Calculated properties

HSE06-D3(BJ)//r2SCAN+rVV10 with a ωB97M-V cluster correction predicts that the etch step (*Si)GeF3 + HCl(g) → *SiH + GeClF3(g) (HCl breaking the last Ge-Si back bond) on Si(111) surface with each topmost Si atom bonded to one H atom (lateral cell size: 1.15 nm²) (remark: not checked against measurements) has an adsorption energy E$_{ads}$ before reaction (negative = exothermic) of -0.26 eV, an overall reaction energy (isolated reactants to isolated products) of 0.26 eV, a ΔE$_{rxn}$ from isolated reactants to adsorbed products (before desorption) of -0.01 eV and a desorption energy of the gas-phase product of 0.27 eV.

r2SCAN+rVV10 gives the reaction H2S → SH* + H* (dissociative adsorption) on adsorbate-free α-Al$_{2}$O$_{3}$(0001) surface (1.37 nm² simulation cell) (remark: not checked against measurements) an E$_{ads}$ before reaction (negative = bound) of -1.01 eV, a product energy referenced to the separated reactants of -1.47 eV and a product energy referenced to the separated reactants, at the energetically preferred site found of -1.61 eV.

HSE06-D3(BJ)//r2SCAN+rVV10 predicts that the etch step (*N)2HfF2 + H2O(g) → (*N)HfF2(OH) + *NH (H2O breaking the Hf-N back bond; once the site has reacted with 1 HF; Hf in place of the reacting Si atom; the site also has a dative bond to *NH; the site also has a dative bond to *NH2) on β-Si3N4(0001) with 6.0 NH2 and 6.0 NH per nm² (1.50 nm² cell) (remark: not checked against measurements) has an adsorption energy E$_{ads}$ before reaction (negative = exothermic) of -0.60 eV and a relative energy of the product (separated reactants = 0) of -0.89 eV.

RPBE//r2SCAN+rVV10 predicts that the etch step (*Ge)2(*GeH)SiH + HF(g) → (*Ge)(*GeH)SiHF + *GeH (HF breaking the Si-Ge back bond) on H-terminated Si$_{0.5}$Ge$_{0.5}$(100)-(2×1) with one H per dimer atom (Si site with initial bond lengths Si-H 1.49 Å and Si-Ge 2.38, 2.39, 2.45 Å, breaking the 2.39 Å bond, 1.22 nm² cell) (remark: not checked against measurements; one random arrangement of the alloy) has an adsorption energy E$_{ads}$ before reaction (negative = exothermic) of 0.03 eV and a relative energy of the product (separated reactants = 0) of -0.11 eV.